Computed values

According to HSE06, Mg2CdHgZn2Te6 (space group P2, monoclinic) (biaxial ε_∥ = -1.2%, (001) plane) has a volume of 29 A^3/atom. At the PBEsol level, TlPF4 (space group C2, monoclinic) shows a volume of 18 A^3/atom. In the lab, Zn2SiO4 (R-3) shows a formation enthalpy of -1636.7 kJ/mol (298 K). At the PBEsol+D3(BJ) level, Zn2SiO4-II (remark: doubtful: it includes the strain energy of another functional's geometry) shows an enthalpy of formation of -2.1 eV per atom. At the AM05 level, Sc2NiAs (space group Amm2, orthorhombic) shows a N(E) within ~0.2 eV of E_F of 0.699 states/eV per atom and an avg. Fermi velocity v_F of 2.559 10⁵ m/s. At the r2SCAN+rVV10 level, SnHgSe2 (space group P63mc, hexagonal) shows a lowest optical-branch frequency at the BZ center (negative for an imaginary mode) of 14.45 cm-1. At the PBEsol level, LuCoZn (space group Imma, orthorhombic) shows a Debye temperature Θ_D from the average sound velocity of 304.1 K. According to PBEsol, ordered Sc0.25Ga0.25Al0.5N (space group Cmmm, orthorhombic) (under 8 GPa pressure) (remark: without LO-TO splitting) has a highest phonon wavenumber at q = 0 (without LO–TO splitting) of 764 cm-1. At the PBEsol level, MgGa2SnN4 (space group Pmm2) shows a compression modulus of 150 GPa. At the SevenNet-l3i5 (machine-learned potential) level, CuIn3As2S2 (space group P-4m2, tetragonal) (remark: without LO-TO splitting) shows a highest phonon wavenumber at q = 0 (without LO–TO splitting) of 267 cm-1. At the HSE06 level, CdCuOS (space group P4/nmm, tetragonal) (biaxial ε_∥ = +0.75%, (100) plane) (remark: without LO-TO splitting) shows a highest phonon wavenumber at q = 0 (without LO–TO splitting) of 627 cm-1. At the PBEsol level, ordered In0.5Ga0.5P0.5As0.5 (space group P3m1, trigonal) shows an isotropic shear modulus μ (Hill approximation) of 35.90 GPa, a Young's modulus E in the Hill approximation of 91.38 GPa, a C11 of 118.0 GPa, a C12 of 45.85 GPa and a C13 of 33.03 GPa. According to r²SCAN, LaLu3Te4F4 (space group Imm2, orthorhombic) (remark: without LO-TO splitting) has a highest phonon wavenumber at q = 0 (without LO–TO splitting) of 327 cm-1. According to rVV10, ordered Bi2Te2.25S0.75 (space group Pm, monoclinic) has a hole effective mass (harmonic mean over directions) of 0.274 m0, a highest phonon frequency at q = 0 for the cell used in the calculation of 222.4 cm-1 and an enthalpy of mixing ΔH_mix from the Pnma end members Bi2S3 and Bi2Te3 of 24.78 meV per atom. According to HSE06, ZnCdSn3O8 (space group Cm, monoclinic) (ε = +1.5% along [010], all other strain components zero) has a theoretical lowest direct bandgap of 2.917 eV. At the PET-MAD-S 1.6+D3(BJ) (machine-learned potential) level, ordered AlTe0.25Se0.25S0.5 (space group R3m, rhombohedral) shows a compression modulus of 29 GPa. According to PBEsol, Cd2Be3S3Se2 (space group R3m, rhombohedral) has a hole effective mass (harmonic mean over directions) of 0.436 m0, an isotropic shear modulus μ (Hill approximation) of 31.69 GPa, a Young's modulus E in the Hill approximation of 82.34 GPa, a C11 of 100.7 GPa and a C12 of 42.49 GPa.